Computed values

1. Ga3Al2P3Sb2 in Imm2: r2SCAN+SOC (remark: doubtful: it includes the strain energy of another functional's geometry) E_form -0.42 eV per atom
2. TaIr in I4_1/amd: mBEEF (remark: doubtful: it includes the strain energy of another functional's geometry) E_form -0.52 eV per atom
3. CsVSe3 in C222_1: DFT-PBEsol E_form -0.89 eV per atom
4. PtPdNi2Ge4 in Pm: DFT (LDA) (remark: doubtful: it includes the strain energy of another functional's geometry) E_form -0.43 eV per atom
5. Ni6ZnGa8 in R-3: DFT-r2SCAN E_form -0.40 eV per atom
6. HfTaSi in P4/nmm: PET-MAD-S 1.6 (machine-learned potential) E_form -0.69 eV per atom
7. Cd4OSe3 in Pmn2_1: WC (remark: doubtful: it includes the strain energy of another functional's geometry) E_form -0.67 eV per atom
8. YSc3In4N8 in R3m: PET-OMAD-S (machine-learned potential) E_form -0.92 eV per atom
9. PtCuAl in F-43m: r2SCAN+SOC E_form -0.45 eV per atom
10. Ba2UNiO6 in Fm-3m: DFT-HSE06 E_form -2.91 eV per atom
11. NaBa2Sr2Ta3O12 in Fmmm: r2SCAN+rVV10 E_form -3.22 eV per atom
12. AlGeO3 in P-31m: DFT-r2SCAN E_form -2.46 eV per atom
13. KAsF6 in C2/m: r2SCAN+D4 E_form -2.64 eV per atom
14. Ru4NiGe5 in C2/m: PET-OMat-S (machine-learned potential) E_form -0.14 eV per atom
15. Zr6GaBi2 in P-62m: DFT-HSE06 (remark: doubtful: it includes the strain energy of another functional's geometry) E_form -0.57 eV per atom
16. Sr2Mg3CdSb2Bi2 in Cm: PET-OMat-S (machine-learned potential) E_form -0.60 eV per atom